Zn4O2NF in I-4, tetragonal / r2SCAN / energy of formation -1.29 eV/atom
copper(II) oxide (CuO) in C2/c, monoclinic / r2SCAN+U / largest atomic moment 0.64 μB / magnetisation 0.00 T / lead of parallel spins over the best other order -51 meV per magnetic atom; vs expt.: CuO (phase not stated): ordered moment 0.68 μB (for Cu, very low temperature)